According to DFT-LDA, InGa3N2As2 (No. 38) has an a-axis length of 3.698 Å, a unit-cell parameter b of 7.073 Å and a c of 10.46 Å.